rev-vdW-DF2 run on adsorbed cyclo-C(CH)CCHCHCH on the (111) surface of platinum finished: closest C(ads)–Pt(surf) contact = 1.97 Å, length of the longest C-C bond within the adsorbed species = 1.47 Å